DFT results

LAK with a full core hole on r2SCAN geometries predicts that an O atom (neighbours Ga at 1.81 Å (which has 4 O), In at 2.08 Å (6 O), In at 2.17 Å (5 O)) in amorphous In-Ga-Zn oxide (In:Ga:Zn = 3:1:1) (defect-free, quenched sample 4, 1 eV broadening, energy scale calibrated to ZnO's measured peak) (remark: such values missed their lab check; a learned potential made the glass) has a rising-edge energy at 0.25 Mb in the O K-edge absorption spectrum of 531.54 eV, an O K-edge XAS centroid (528–548 eV) of 538.50 eV, an energy position of peak 1 of 4 in the O K-edge X-ray absorption near-edge structure of 532.9 eV, a hν at the 2nd of 4 O K-edge absorption maxima of 537.7 eV, an O K-edge XAS peak energy E_peak (3rd of 4) of 539.7 eV and an energy of the 4th of 4 peaks in the oxygen K-edge X-ray absorption spectrum of 542.0 eV.
r²SCAN gives the titanium interstitial in polar orthorhombic HfO₂ [Pca2₁] (remark: the spin is unsure; a lower state may be missing) a m_loc(Ti), q = +3, PAW-sphere projection of 0.69 μB, a m_loc(Ti), q = +2, PAW-sphere projection of 1.28 μB and a m_loc(Ti), q = +1, PAW-sphere projection of 0.67 μB.
transition-state theory on HSE06-D3(BJ)//r2SCAN+rVV10 gives HfCl4 adsorbed on a full inhibitor layer of ethanol (bound by EtOH + OH* → C2H5O* + H2O; 4.1 per nm²) on amorphous TiO₂ surface with an OH density of 4.1 nm⁻² (cell footprint 1.46 nm², gas pressure set to 10 Pa) (remark: not checked against measurements; one patch of a glass that a learned potential made; with estimated vibrations) a common logarithm of the fraction of sites occupied by the intact molecule at equilibrium at 250 °C, disregarding reactions of 0.0.
transition-state theory with Eckart tunneling on PBE0-D3(BJ)//ωB97X-D3(BJ) predicts that the gas-phase reaction TiCl4 + C6H5OH → Ti(OC6H5)Cl3 + HCl (second reactant: a molecular model of a phenolic hydroxyl; surface modeled: an oxidised carbon mask, or a resist) (remark: not checked against measurements) has a base-10 logarithm of the limiting high-pressure rate constant k∞ in cm³ molecule⁻¹ s⁻¹ at 100 °C of -18.4, a base-10 logarithm of the limiting high-pressure rate constant k∞ in cm³ molecule⁻¹ s⁻¹ at 200 °C of -17.7, a base-10 logarithm of the limiting high-pressure rate constant k∞ in cm³ molecule⁻¹ s⁻¹ at 300 °C of -17.1 and a base-10 logarithm of the limiting high-pressure rate constant k∞ in cm³ molecule⁻¹ s⁻¹ at 400 °C of -16.8.
a collision-limit estimate on ωB97M-V//PBE0-D3(BJ) predicts that the gas-phase reaction Si(NH2)(OMe)3 → Si(OMe)3 + NH2 (remark: not checked against measurements) has a log10 of an upper bound on the high-pressure rate constant in s⁻¹ at 200 °C of -35.7, a log10 of an upper bound on the high-pressure rate constant in s⁻¹ at 300 °C of -26.3 and a log10 of an upper bound on the high-pressure rate constant in s⁻¹ at 400 °C of -19.8.
r2SCAN+rVV10 predicts that a surface W atom (bonded to H and 10 W, and to Mo of the adsorbate; level with the adsorbate-free surface's top heavy atom) beside reacted Mo(NMe2)4 (split into C8H22MoN4 (on W) and 2 × H (on W)) on adsorbate-free W(110) (surface concentration Γ = 0.88 nm⁻²) (remark: other products may be lower) has a W–H bond length of 1.87 Å, a minimum bond distance r_min(W–W) of 2.70 Å, a longest W–W bond length of 3.25 Å and a W–Mo bond length to the adsorbate of 2.64 Å.
ωB97X-D3(BJ) predicts that gaseous SnCl(NH2)3 (name: triamidochlorotin) has a charge on the Sn atom from Hirshfeld population analysis (HPA) of 0.67 e, a charge on the Cl atom from Hirshfeld population analysis (HPA) of -0.25 e and a Hirshfeld charge per amido ligand of -0.14 e.
ωB97M-V//ωB97X-D3(BJ) gives the gas-phase reaction CoCp(CO) + Si(OH)(NH2)3 → CoH(OSi(NH2)3)Cp(CO) (second reactant: a molecular model of a silanol on nitride; surface modeled: silicon nitride) (remark: not checked against measurements) a ΔHr(T = 298 K) of 37.5 kJ mol⁻¹, a ΔrG(100 °C, 1 bar) of 114.2 kJ mol⁻¹, a ΔrG(200 °C, 1 bar) of 135.9 kJ mol⁻¹, a ΔrG(300 °C, 1 bar) of 157.6 kJ mol⁻¹ and a ΔrG(400 °C, 1 bar) of 179.3 kJ mol⁻¹.
RPBE on rescaled r2SCAN geometries predicts that an unsupported (100) film with a thickness of 1.02 nm, made of RuSi [Pm3̄m] (7-layer slab, Si-terminated on both sides) (remark: functionals differ widely on its moments) has a DOS at EF of 0.656 states/(eV atom).
r2SCAN+rVV10 predicts that a free-standing (011) film of 8 cation layers cut from polar orthorhombic (Pca21) ZrO2 (polar axis c, 1×2 cell, with 1 × (O²⁻ added on the positive face and O²⁻ taken off on the negative face) per 76 Å² cell) (remark: not checked against measurements) has an average M–O_2c bond length on the negative polar face of 2.03 Å, a mean Bader charge qB of oxygen with 2 cation neighbours at the negatively polarised face of -1.27 e, an average M–O_3c bond length on the negative polar face of 2.13 Å and a mean Bader charge qB of oxygen with 3 cation neighbours at the negatively polarised face of -1.32 e.
transition-state theory on CCSD(T)//PBE0-D3(BJ) predicts that the gas-phase reaction BH2(NEtMe) → BH2(NHMe) + C2H4 (remark: not checked against measurements) has a log10(k∞/s⁻¹) at 200 °C of -27.2, a log10(k∞/s⁻¹) at 300 °C of -19.9 and a log10(k∞/s⁻¹) at 400 °C of -14.8.
optB88-vdW//rev-vdW-DF2 predicts that Ir(CH₂CHCH₂)₃(ads) → Ir(CH₂CHCH₂)₂(ads) + CH₂CHCH₂(ads) on mixed-terminated (Al/Ir) IrAl(110) (remark: the same calculation in rev-vdW-DF2 missed its lab check; only an estimate, as no saddle converged) has an Ea from the adsorbed reactant of 0.76 eV and a saddle-point energy with respect to the gaseous reactant of 0.00 eV.